Simulation summary

Crystal	System	Functional	Remark	Result
sapphire (Al2O3)	W at an interstitial site, net spin moment: 1 μB for charge +1, 0 μB for charge 0	DD-r2SCAN	-	transition level above valence band (+1/0) 7.47 eV; transition level below conduction band (+1/0) 2.68 eV
cubic BP	Au substitutional on B	r2SCAN with HSE06 band edges	spin-orbit coupling matters here, and is left out; less sure for a partly filled d or f shell; a charge may not be stable	transition level above valence band (+2/+1) 0.13 eV; transition level below conduction band (+2/+1) 1.83 eV